Calculated properties

Q: What does PBEsol give for interstitial B at the coincidence interface of tetragonal MoSi2(110) with O-terminated α-quartz SiO2(0001) (one solute atom per 1.59 nm², matched at 9:7 surface cells, rotated by 19°, SiO2 strained by 4.4% and 4%) (remark: not checked against measurements; an idealized interface, with no sites tried inside the SiO2; the partner has distorted)?
A: The minimum segregation energy over all sites, referenced to an interstitial site in bulk MoSi2 (negative = attractive) is -2.04 eV.

Task: estimate the RPBE result for interstitial B at the coincidence interface of tetragonal MoSi2(110) with Si-terminated 3C-SiC(111) (one solute atom per 0.71 nm², matched at 4:9 surface cells, rotated by 0.1°, SiC strained by -2% and -2.3%) (remark: not checked against measurements; an idealized interface, with no sites tried inside the SiC).
Answer: minimum segregation energy over all sites, referenced to an interstitial site in bulk MoSi2 (negative = attractive) -1.38 eV

Q: What does r2SCAN give for O in an interstitial site of the (112) symmetric tilt grain boundary about [1-10] in C11b MoSi2 (most stable interstitial site that displaces no host atom, one solute atom per 0.82 nm²) (remark: not checked against measurements)?
A: The solute segregation energy from a bulk interstitial position in MoSi2 (negative for binding) is -1.81 eV.

Task: estimate the RPBE result for interstitial B at the coincidence interface of tetragonal MoSi2(110) with Ru(0001) (one solute atom per 1.24 nm², matched at 7:19 surface cells, rotated by 4.2°, Ru strained by 1.6% and 1.3%) (remark: not checked against measurements; an idealized interface, with no sites tried inside the Ru).
Answer: minimum segregation energy over all sites, referenced to an interstitial site in bulk MoSi2 (negative = attractive) -1.68 eV